Computed values

With PBEsol, we obtain for Al3 As1 P2 [P3m1, #156] (+1.5% [0001] uniaxial strain, lateral dimensions fixed) a lowest optical phonon at the zone centre (negative if imaginary) of 76.13 cm⁻¹.
With HSE06@PBE, we obtain for a sheet of Se2 Sn1 (biaxial strain ε∥ = -1.2%) an electron affinity of 5.0 eV.
Calculations on beta-Mo2N (+3.6% (001) biaxial strain, out-of-plane dimension fixed) with PBE yield a density of states within about 0.2 eV of the Fermi level of 0.728 states/eV per atom.
With PBE, we obtain for Mn6Pt5Cu [Pmmm] (-0.8% biaxial strain in the (010) plane) (remark: doubtful) a mean in-plane stress, positive in tension of -0.830 GPa.
Calculations on Al1 O3 Sc1 [R32, #155] (in the GaAlO3 lattice) with AM05 yield a computed band gap of 4.4 eV.
With rev-vdW-DF2, we obtain for Pt1 S1 Se3 V1 [P3m1, #156] a lattice constant a of 3.599 Å, a lattice constant c of 10.76 Å, a density of 7.087 g/cm³ and a mean distance to the nearest neighbour of 2.481 Å.
Calculations on Pb2ZrTiO6 [P4/mmm] with SevenNet-l3i5 (machine-learned potential) (remark: without LO-TO splitting) yield a highest zone-center phonon of 720 cm-1.
With PBE, we obtain for Ga1 N3 Sc1 Y1 [P3m1, #156] an electron effective mass of 0.37 m_e.
Calculations on In1 N1 Ti2 [P6_3/mmc, #194] (-2.25% uniaxial strain parallel to [11-20]) with r2SCAN yield a volume of 14 Å³/atom.
Calculations on GdY [R-3m] (on the lattice of LaY) with PBE yield a magnetic moment of 3.7 μB/atom.
With PET-MAD-S 1.6 (machine-learned potential), we obtain for Sn4S5Se2Te [Cm] (+0.75% biaxial strain in the (001) plane) a volume of 26 Å³/atom.
Calculations on Hf1 Mg2 O4 [Imma, #74] with PET-MAD-S 1.6 (machine-learned potential) yield a volume of 12 Å³/atom.